First-principles data

r2SCAN+rVV10 predicts that monoclinic Bi3Te2Se2 (space group No. 12) has a calculated density of 7.51 g cm⁻³, an energy relative to competing phases of 78 meV/atom, a cohesive energy of the solid of 2.85 eV atom⁻¹ and a Fermi-level density of states of 0.38 per eV per atom.

r2SCAN meta-GGA gives ZrCuGeAs (space group P4/nmm) a calculated density of 7.54 g cm⁻³, an energy relative to competing phases of -2 meV/atom, a cohesive energy of the solid of 4.74 eV atom⁻¹ and a Fermi-level density of states of 0.13 per eV per atom.

r2SCAN+rVV10 predicts that monoclinic As2P3Se9 (space group No. 14) has a calculated density of 4.42 g cm⁻³, an energy relative to competing phases of -9 meV/atom and a cohesive energy of the solid of 3.03 eV atom⁻¹.

r2SCAN meta-GGA gives Sr2RuTaO6 (space group C2/m) a calculated density of 7.30 g cm⁻³, an energy relative to competing phases of 15 meV/atom, a cohesive energy of the solid of 6.24 eV atom⁻¹ and a Fermi-level density of states of 0.27 per eV per atom.

r2SCAN+rVV10 predicts that orthorhombic TcMoHf (space group No. 63) has a calculated density of 12.45 g cm⁻³, an energy relative to competing phases of 4 meV/atom, a cohesive energy of the solid of 6.81 eV atom⁻¹ and a Fermi-level density of states of 0.42 per eV per atom.

r2SCAN meta-GGA predicts that ThAs (space group Fm-3m) has a calculated density of 9.39 g cm⁻³, an energy relative to competing phases of -233 meV/atom, a cohesive energy of the solid of 6.00 eV atom⁻¹ and a Fermi-level density of states of 0.65 per eV per atom.

r2SCAN meta-GGA gives BaAu3Bi3 (space group P63/m) a calculated density of 11.21 g cm⁻³, an energy relative to competing phases of 21 meV/atom, a cohesive energy of the solid of 3.11 eV atom⁻¹ and a Fermi-level density of states of 0.28 per eV per atom.

r2SCAN meta-GGA predicts that rhombohedral Co8MnHf3 (space group No. 160) has a calculated density of 11.10 g cm⁻³, an energy relative to competing phases of 12 meV/atom, a cohesive energy of the solid of 5.28 eV atom⁻¹ and a Fermi-level density of states of 0.87 per eV per atom.

r2SCAN+rVV10 gives trigonal Ti2MnS6 (space group No. 164) a calculated density of 3.35 g cm⁻³, an energy relative to competing phases of 1 meV/atom and a cohesive energy of the solid of 4.80 eV atom⁻¹.

r2SCAN meta-GGA gives rhombohedral SnMnMg2O6 (space group No. 146) a calculated density of 5.07 g cm⁻³, an energy relative to competing phases of 35 meV/atom and a cohesive energy of the solid of 5.06 eV atom⁻¹.

r2SCAN+U+rVV10 gives β-iron(II) molybdate (space group No. 12) a calculated density of 4.39 g cm⁻³ and an energy relative to competing phases of 40 meV/atom. When it is measured, the density is 4.368 g/cm³ (β (MnMoO4 type, monoclinic), X-ray density).

r2SCAN+rVV10 predicts that orthorhombic SnIn3I5 (space group No. 19) has a calculated density of 5.44 g cm⁻³, an energy relative to competing phases of 15 meV/atom and a cohesive energy of the solid of 2.58 eV atom⁻¹.

r2SCAN+rVV10 gives Pd3P2S8 (space group P-3m1) a calculated density of 3.57 g cm⁻³, an energy relative to competing phases of -42 meV/atom and a cohesive energy of the solid of 3.83 eV atom⁻¹.

r2SCAN+rVV10 gives tetragonal Cd2GeSe4 (space group No. 82) a calculated density of 5.51 g cm⁻³, an energy relative to competing phases of -4 meV/atom and a cohesive energy of the solid of 3.06 eV atom⁻¹.

r2SCAN meta-GGA gives orthorhombic Al5Pt3Th2 (space group No. 36) a calculated density of 10.29 g cm⁻³, an energy relative to competing phases of 50 meV/atom, a cohesive energy of the solid of 5.72 eV atom⁻¹ and a Fermi-level density of states of 0.35 per eV per atom.

r2SCAN meta-GGA predicts that monoclinic AuGdTe2 (space group No. 12) has a calculated density of 7.97 g cm⁻³, an energy relative to competing phases of 97 meV/atom and a cohesive energy of the solid of 3.96 eV atom⁻¹.

r2SCAN meta-GGA predicts that tetragonal Mo5Se4 (space group No. 87) (spin polarization neglected) has a calculated density of 7.72 g cm⁻³, a cohesive energy of the solid of 4.53 eV atom⁻¹ and a Fermi-level density of states of 0.33 per eV per atom.

r2SCAN meta-GGA gives rhombohedral ZrHf2C2 (space group No. 166) a calculated density of 10.31 g cm⁻³, an energy relative to competing phases of 42 meV/atom, a cohesive energy of the solid of 7.60 eV atom⁻¹ and a Fermi-level density of states of 0.49 per eV per atom.

HSE06 hybrid DFT gives rhombohedral SmKS2 (space group No. 166) a calculated density of 3.89 g cm⁻³ and an energy relative to competing phases of -185 meV/atom.

r2SCAN meta-GGA predicts that In6Se7 (space group P21/m) has a calculated density of 6.01 g cm⁻³, an energy relative to competing phases of 40 meV/atom and a cohesive energy of the solid of 3.11 eV atom⁻¹.

r2SCAN+rVV10 predicts that monoclinic Al2Cu2Te3Se (space group No. 5) has a calculated density of 5.23 g cm⁻³, an energy relative to competing phases of 13 meV/atom and a cohesive energy of the solid of 3.72 eV atom⁻¹.

r2SCAN meta-GGA gives tetragonal Nb7BaO9 (space group No. 123) a calculated density of 7.04 g cm⁻³, an energy relative to competing phases of -3 meV/atom, a cohesive energy of the solid of 6.79 eV atom⁻¹ and a Fermi-level density of states of 0.21 per eV per atom.

r2SCAN meta-GGA gives TaNb4Ge3 (space group I4/mcm) a calculated density of 9.60 g cm⁻³, an energy relative to competing phases of 5 meV/atom, a cohesive energy of the solid of 6.19 eV atom⁻¹ and a Fermi-level density of states of 0.44 per eV per atom.

r2SCAN meta-GGA predicts that Sc2TaCo3 (space group Cmmm) has a calculated density of 8.19 g cm⁻³, an energy relative to competing phases of -10 meV/atom, a cohesive energy of the solid of 5.31 eV atom⁻¹ and a Fermi-level density of states of 0.33 per eV per atom.

r2SCAN meta-GGA gives LiGdCuTe4 (space group P4/nmm) a calculated density of 6.48 g cm⁻³, an energy relative to competing phases of 53 meV/atom, a cohesive energy of the solid of 3.49 eV atom⁻¹ and a Fermi-level density of states of 0.23 per eV per atom.

r2SCAN meta-GGA gives orthorhombic KGe3As3 (space group No. 62) a calculated density of 4.24 g cm⁻³, an energy relative to competing phases of 18 meV/atom and a cohesive energy of the solid of 3.27 eV atom⁻¹.

r2SCAN+rVV10 predicts that orthorhombic La2LiTe3 (space group No. 71) has a calculated density of 5.70 g cm⁻³, an energy relative to competing phases of 24 meV/atom, a cohesive energy of the solid of 4.58 eV atom⁻¹ and a Fermi-level density of states of 0.40 per eV per atom.

r2SCAN+rVV10 predicts that wittichenite (Cu3BiS3) has a calculated density of 6.33 g cm⁻³, an energy relative to competing phases of 16 meV/atom and a cohesive energy of the solid of 3.74 eV atom⁻¹. Measurements on Cu3BiS3 (P212121) find a density of 6.19 g/cm³ (wittichenite).

r2SCAN meta-GGA gives CoTi2S4 (space group C2/m) a calculated density of 4.12 g cm⁻³, an energy relative to competing phases of -4 meV/atom, a cohesive energy of the solid of 5.04 eV atom⁻¹ and a Fermi-level density of states of 0.38 per eV per atom.

r2SCAN+rVV10 predicts that tetragonal Al4MnCdSe8 (space group No. 81) has a calculated density of 4.28 g cm⁻³, an energy relative to competing phases of 0 meV/atom and a cohesive energy of the solid of 3.93 eV atom⁻¹.

r2SCAN+rVV10 gives tetragonal Sn2ZnCdCu4S8 (space group No. 111) a calculated density of 4.75 g cm⁻³, an energy relative to competing phases of 11 meV/atom and a cohesive energy of the solid of 3.74 eV atom⁻¹.

r2SCAN meta-GGA gives orthorhombic Re2YSiC (space group No. 62) a calculated density of 10.67 g cm⁻³, an energy relative to competing phases of -52 meV/atom, a cohesive energy of the solid of 6.86 eV atom⁻¹ and a Fermi-level density of states of 0.34 per eV per atom.